{"compound": "copper(110) surface", "system": "film thickness 6.3 Å", "method": "WC", "remark": "doubtful", "N(E) within ~0.2 eV of EF [states/eV per atom]": 0.355}
{"compound": "Al2CuIr", "space_group": "P4/mmm", "method": "WC", "N(E) within ~0.2 eV of EF [states/eV per atom]": 0.267, "average vF [10⁵ m/s]": 7.210}
{"compound": "MoGeSi", "space_group": "I4mm", "method": "DFT-PBE", "mean atomic volume [Å³ per atom]": 14.4}
{"compound": "Pt2Ir(001) surface", "space_group": "Immm", "system": "film thickness 12.5 Å", "method": "DFT-PBE", "N(E) within ~0.2 eV of EF [states/eV per atom]": 1.848}